rev-vdW-DF2//r2SCAN+rVV10 gives the etch step (*O)3Si(OH) + HF(g) + NH3(g) → (*O)3SiF + H2O(g) + NH3(g) (HF replacing OH, with NH3 as the proton's relay) on amorphous SiO2 with 1.4 free OH per nm² (at the Si that starts bonded to O at 1.62, O at 1.64, O at 1.64 and O at 1.66 Å, whose 1.62 Å bond breaks, 1.45 nm² cell) (remark: not checked against measurements; one patch of a glass that a learned potential made; one site of one small amorphous model; the surface is metastable, as it has a lower form) an E_coads (both molecules before reaction, negative when bound) of -1.98 eV.
rev-vdW-DF2 gives the reaction WH2Cp2* + H* → WHCp2* + H2* on W(110) (remark: the barrier may be far too high, as the path may not begin at the reactant's lowest pose) a W-H bond length in the transition state (breaking bond) of 2.30 Å, a ν‡ (magnitude of the imaginary frequency, fixed slab) of 524 cm^-1 and a net QTAIM charge on the adsorbate in the transition state of -1.33 e.
DFT (r2SCAN) gives N on C's site next to Si on C's site in C (space group Fd-3m) (charge -1, Cs symmetry, atom: the defect's Si, with 1 N and 3 C as neighbours) a largest principal self-force constant with all other atoms frozen of 67.0 eV/Å², an intermediate principal value of the onsite force-constant tensor Φii (all other atoms clamped) of 52.4 eV/Å² and an on-site IFC (softest axis, other atoms fixed) of 24.1 eV/Å².
rev-vdW-DF2 gives the band of the Si-H stretch of SiH bonded to three Si (one mode per cell) at the reacting site after the step SnH4(g) → SnH3* + H* (at neighbouring atoms of two dimers in one row (bare Si and bare Ge)) on pristine Si(001)(2×1) (in-plane cell area of 2.4 nm²) (remark: the product may have lower forms) a mean length of the bonds involved in the stretch of 1.504 Å.